Calculated properties

clean NiAl(110) slab, surface Al atom (bonded to 6 Ni and 4 Al, and to C of the adsorbate; 0.1 Å above the adsorbate-free surface's top heavy atom; one of 2 alike) beside intact adsorbed thiophene, adsorbate coverage of 1.08 per nm²
functional: r2SCAN ΔSCF on r2SCAN+rVV10 geometries
remark: its lab check passed, but had no case like this
core-level Al 2p3/2 binding-energy shift (relative to the substrate's own line): 0.06 eV
initial-state part of the Al 2p3/2 shift (relative to the substrate's own line): 0.11 eV
final-state (screening) part of the Al 2p3/2 shift (relative to the substrate's own line): -0.05 eV

otherwise H-saturated Si(001)(2×1) containing SB steps without rebonding, reaction SiH2Cl2(g) → SiH2Cl* + Cl* (dissociative adsorption) at two neighbouring atoms of a step's edge (bare Si and bare Si), 4.73 nm² surface cell
functional: RPBE//r2SCAN+rVV10
remark: r2SCAN+rVV10 missed its lab check on barriers; a spin crossing wasn't calculated
activation barrier (from the adsorbed state): 0.35 eV
transition-state energy (relative to the separated reactants): 0.61 eV
reverse barrier: 1.99 eV
overall barrier (largest rise from any state to a later one): 0.61 eV

amorphous In-Ga-Zn oxide (In:Ga:Zn = 5:1:3), O atom (bonded to 3 In and 1 Zn; 2.74 Å from the defect) at interstitial H (charge +1; as a hydroxyl; nearest metals Zn at 2.4 Å, In at 2.7 Å, Ga at 2.8 Å, In at 2.8 Å and Zn at 3.0 Å)
functional: r2SCAN meta-GGA
remark: such values missed their lab check; a learned potential made the glass
quadrupole coupling C_Q of ¹⁷O: -2.89 MHz
field-gradient asymmetry η: 0.51

(-111) facet of monoclinic HfO2 hydroxylated to 2.3 terminal and 2.3 bridging OH sites per nm², band of the O-H stretch of OH bonded to Hf (one mode per cell) at the reacting site before the step O-H* + SiMe3(NMe2) → O-SiMe3* + HNMe2, cell area 1.3 nm²
functional: r2SCAN+rVV10
mean length of the stretching bonds: 0.961 Å
Cartesian force constant between the bond's two atoms (along the bond): 49.7 eV/Å²

single K interstitial in amorphous sp² BN, +1 charge state, average over supercells
functional: HSE06 on r2SCAN geometries
remark: not checked against measurements; the glass is a bond-switching model; the guest binds to a flaw of the glass in some cells; may be too low, as a lower state was found; a saddle is unconfirmed; a lower path may be missing
barrier to migrate 10 Å from its lowest site: 3.38 eV

HfO2 (monoclinic, (001) orientation) on SiO2 (amorphous), O atom (bonded to 1 H at 0.96 Å and 1 Si at 1.64 Å with an angle of 112°; bonded to the added H; 2.0 Å into the amorphous SiO2 from the interface) at interstitial H (charge +1; 2.2 Å into the amorphous SiO2 from the interface) in a stack
functional: HSE06 ΔSCF
remark: atoms' shifts narrowly missed their lab check; one small model of the interface; includes a wider rearrangement of the stack; includes this model's interface dipole
core-level O 1s binding-energy shift (relative to the mean line inside the monoclinic HfO2 without the defect): 2.13 eV

gas-phase reaction SiCl3(StBu) → SiCl3(SH) + Me2C=CH2
functional: r2SCAN-D4//PBE0-D3(BJ)
remark: not checked against measurements
activation enthalpy at 298 K (one step): 154.5 kJ/mol

amorphous InGaZnO4, O atom (bonded to 1 In and 2 Zn; 3.45 Å from the defect) at an O vacancy (charge +2; the missing O was bonded to 1 In and 3 Zn; nearest metals Zn at 2.0 Å, Zn at 2.1 Å, In at 2.3 Å, Zn at 2.6 Å and In at 3.2 Å)
functional: r2SCAN meta-GGA
remark: not checked against measurements; a learned potential made the glass; without the cell's charged background, about 0.2 eV higher per unit of positive charge; with the core hole its sign may differ
initial-state O 1s binding-energy shift (relative to its element's mean in the defect-free film): 0.01 eV
initial-state O 1s binding-energy shift (relative to the same atom without the defect): 0.67 eV

amorphous Al2O3 with 7.2×10¹⁴ OH/cm², reaction O-H* + Si3H8 → O-SiH2(SiH3)* + SiH4, 1.11 nm² slab cell, gas phase at 10 Pa
functional: transition-state theory on ωB97M-V//r2SCAN+rVV10
remark: r2SCAN+rVV10 missed its lab check on sticking probabilities; a higher saddle may lie on the way; includes a surface proton's move; one patch of a glass that a learned potential made; other bonds change too; the slab has a lower form; with estimated vibrations
log10 of the net rate per site in s⁻¹, ignoring competing reactions (150 °C): -4.5
log10 of the net rate per site in s⁻¹, ignoring competing reactions (250 °C): -3.9
log10 of the net rate per site in s⁻¹, ignoring competing reactions (350 °C): -3.5
log10 of the net rate per site in s⁻¹, ignoring competing reactions (450 °C): -3.2

unsupported ultrathin film of rutile-phase TiO2 (P42/mnm) consisting of 9 cation planes parallel to (001), unpassivated
functional: r2SCAN+rVV10
remark: the same calculation in HSE06 missed its lab check; the k-mesh can miss a band edge
ionisation energy (from the bulk band edge, mean of both faces): 5.86 eV

SrZrO3 perovskite, biaxially strained (110) film, ε = 0%, space group P-1, pseudo-cubic frame with a ≤ b
functional: PBEsol on r2SCAN+rVV10 geometries
remark: not checked against measurements
mean Born effective charge of O along a: -2.80 e
mean Born effective charge of O along b: -2.82 e
mean Born effective charge of O along c: -2.82 e

gaseous Zr(OH)3⁻, anion of: trihydroxozirconium
functional: ωB97M-V//ωB97X-D3(BJ)
ground-state spin multiplicity: 1

Cu2O(100) with 5.6×10¹⁴ cm⁻² bridging OH (copper native oxide model), reaction TiCl4 → TiCl3* + Cl* (with one of the surface's OH pulled off it and onto the Ti, so that the unit has no bond to the surface), 1.43 nm² supercell
functional: HSE06-D3(BJ)//r2SCAN+rVV10
remark: not checked against measurements; a product has no bond to the surface, and might desorb
reaction energy (from the separated reactants to the adsorbed products): -1.97 eV

surface reaction MoBr2* + H* ⟶ MoBr* + HBr* on the Mo(110) slab
functional: harmonic transition-state theory on optB88-vdW//rev-vdW-DF2
remark: the same calculation in rev-vdW-DF2 missed its lab check on barriers; probably too high; only an estimate, as no saddle converged
log10 of the forward rate constant in s⁻¹ (200 °C, per site at unit coverages): -12.8
log10 of the forward rate constant in s⁻¹ (300 °C, per site at unit coverages): -8.0
log10 of the forward rate constant in s⁻¹ (400 °C, per site at unit coverages): -4.7

a-Ga-Zn-O (cation ratio Ga:Zn = 2:1), Zn atom (neighbours O at 1.93, 1.96, 1.96 and 2.00 Å; H at 1.71 Å; nearest metal Ga at 2.88 Å; 1.71 Å from the defect) at interstitial H (charge 0; as H on metal; nearest metals Zn at 1.7 Å, Ga at 1.9 Å, Ga at 2.6 Å, Zn at 2.8 Å and Ga at 3.4 Å)
functional: LAK on r2SCAN geometries
remark: a learned potential made the glass; the structure isn't a minimum in HSE06; this form is never the stable one in HSE06
net s spin on the atom (in its PAW sphere): -0.011 electrons
net p spin on the atom (in its PAW sphere): -0.002 electrons
net d spin on the atom (in its PAW sphere): 0.100 electrons

gas-phase ion-pair formation e⁻ + ScCl2(OiPr) → ScCl(OiPr)⁺ + Cl⁻ + e⁻
functional: ωB97M-V//ωB97X-D3(BJ)
remark: not checked against measurements
thermochemical threshold energy at 0 K: 7.89 eV

reaction of adsorbed cyclo[C(CHCH3)CHCHCHCH] with adsorbed O to adsorbed cyclo[C(CHCH2)CHCHCHCH] and OH on Ir(211)
functional: harmonic transition-state theory on rev-vdW-DF2
remark: this method missed its lab check on barriers
log10 of the forward rate constant in s⁻¹ (200 °C, per site at unit coverages): 0.2
log10 of the forward rate constant in s⁻¹ (300 °C, per site at unit coverages): 2.4
log10 of the forward rate constant in s⁻¹ (400 °C, per site at unit coverages): 4.0
log10 of the backward rate constant in s⁻¹ (300 °C, per site at unit coverages): 0.2

a (101) superlattice of rutile TiO2 and SiO2, 2 and 1 cation planes in turn, stress-free, space group P21/c, the ideal rutile cell's axes
functional: DFT-LDA
remark: the same calculation in r2SCAN+rVV10 missed its lab check; undoped rutile TiO2 comes out much too soft
soft-mode frequency along a: 181 cm-1
soft-mode frequency along b: 210 cm-1
soft-mode frequency along c: 242 cm-1
soft-mode share of the ionic permittivity along a: 0.26
soft-mode share of the ionic permittivity along b: 0.62
soft-mode share of the ionic permittivity along c: 0.43

splitting of the silicon–bromine bond of SiH2(SiH3)–Br (a cluster mimicking silicon etched with a halogen) by solvent water with assistance from HF, microsolvated by 3 extra waters, 1 mol/L etchant, associative route
functional: PBE0-D3(BJ)/SMD//B3LYP-D4
remark: this method missed its lab check; the change with temperature is unreliable; rough, as its top isn't a saddle
log10 of the Eyring rate per bond in s⁻¹ (80 °C, 1 mol/L of etchant): 6.8

2H-MoS2 (P63/mmc) with Nb on 12.5% of the Mo sites (2.3×10²¹ cm⁻³), bulk layered crystal, periodic array of neutral dopants, at the undoped r2SCAN+rVV10 lattice, no spin-orbit coupling
functional: TASK on r2SCAN+rVV10 geometries
remark: the same calculation in HSE06 missed its lab check; the band edge that is followed isn't the host's outermost in this method
theoretical change in the band gap on doping (between the host-like band edges): -0.162 eV

fluorinated wurtzite-phase ZnO(0001) precovered with 5.6 F atoms/nm² in bridging positions, where 1.8 O atoms/nm² have each been exchanged for 2 more F atoms, removal of one surface atom as ZnF2(g), 1.08 nm² surface cell
functional: r2SCAN+rVV10
remark: not checked against measurements; a rebuilt layer, which a real surface needn't reach; an upper bound; the polar slab has an unscreened field
removal energy (at the easiest site found, with any ligands taken from the surface): 4.28 eV

HfZrO4 [P21, no. 4], C_Zr defect, ordered alloy
functional: G0W0@r2SCAN + r2SCAN relaxation energies
remark: an unsure finite-size correction; the carriers may be the host's own; a charge may not be stable; the host's gap may be too narrow; not converged with the cell's size; not checked against measurements
transition level above valence band (-3/-4): 5.42 eV

hydroxylated α-cristobalite SiO2(101) (single silanols, 4.9 OH/nm²), band of the O-C stretch of CH3 bonded to O (the 2nd highest in wavenumber of 3 such; one mode per cell) at the reacting site after the step O-H* + Hf(OMe)4 → O-Hf(OMe)3* + MeOH, cell area 1.6 nm²
functional: DFT (PBEsol)
remark: not checked against measurements; the product may have lower forms
infrared intensity (per cell, field normal to the surface): 11 km/mol

a-In–Ga–Zn–O with cation ratio In:Ga:Zn = 5:1:6, O atom (bonded to 3 In and 1 Zn; 3.30 Å from the defect) at interstitial H (charge +1; as a hydroxyl; nearest metals Zn at 2.6 Å, In at 2.7 Å, In at 2.7 Å, In at 2.9 Å and Zn at 2.9 Å)
functional: LAK on r2SCAN geometries
remark: such values missed their lab check; a learned potential made the glass
quadrupole coupling C_Q of ¹⁷O: -2.09 MHz